Calculated properties

Crystal & Symmetry & System & Theory & Remark & Result \\
\hline
hexagonal Al$_6$MoNb & #187 & - & DFT (LDA) & - & formation energy from the elements -0.19 eV atom⁻¹ \\
hexagonal ReMoW$_2$S$_8$ & #187 & shear strain of +3% between the [1$\bar{1}$00] and [11$\bar{2}$0] directions & r2SCAN+D3(BJ) & - & ⟨d$_{NN}$⟩ 2.389 Å; minimum first-shell coordination distance d$_{min}$ of Mo 2.391 Å; maximum first-shell bond length around molybdenum 2.415 Å \\
cubic Sc$_3$BPb & #221 & - & DFT (PBEsol) & - & longitudinal acoustic velocity (polycrystalline average) 5.510 km s⁻¹; polycrystalline shear wave velocity 3.461 km s⁻¹; Debye temperature (elastic) 418.9 K \\
Mn2SeTe & R3m & - & TPSS & not the ground state; doubtful: it includes the strain energy of another functional's geometry & formation energy from the elements -0.21 eV atom⁻¹ \\
monoclinic AlB$_2$N$_3$ & #8 & shear strain of +1.2% between the [010] and [100] directions & HSE06@PBE & - & theoretical energy gap 3.99 eV \\
hexagonal ordered In$_{0.25}$Al$_{0.75}$ & #187 & using the CdAl$_3$ cell parameters & DFT (r2SCAN) & doubtful & near-Fermi-level density of states (DOS, window half-width ≈ 0.2 eV) 0.384 states/eV per atom; mean Fermi velocity ⟨v$_F$⟩ 12.49 10⁵ m/s \\
trigonal AlGaInN$_3$ & #156 & - & PET-OMat-S (machine-learned potential) & without LO-TO splitting & highest phonon wavenumber at q = 0 (without LO–TO splitting) 772 cm⁻¹ \\
CdCu3Sn2O8 & Imm2 & - & DFT (PBEsol) & - & net spin moment 0.07 μ_B/atom \\